DFT results

We ran r²SCAN on a missing oxygen atom with 2 added hydrogen atoms near the interface of o-Hf0.5Zr0.5O2(100) on a-SiO2 (1.9 Å into the a-SiO2 from interface 1) (remark: one site in one model; one charge is only metastable; the passivant doesn't stay bonded at the defect; the same calculation in HSE06 missed its lab check) and found that its (+2/+1) charge transition level above the VBM of orthorhombic Hf0.5Zr0.5O2 is 4.69 eV and its (0/-1) charge transition level above the VBM of orthorhombic Hf0.5Zr0.5O2 is 4.51 eV.